Computed values

## alpha-Al2O3 (R-3c), Be on Al's site, charge +2, spin 3/2, about C3 symmetry, nucleus: Al with 6 O at 1.83 to 2.00 Å, 2.0 Å from the atom with the most spin
DD-PBE0 on HSE06 geometries results
²⁷Al quadrupolar coupling constant: 6.76 MHz
spin-up minus spin-down electron count in the atom's Voronoi cell: -0.016 electrons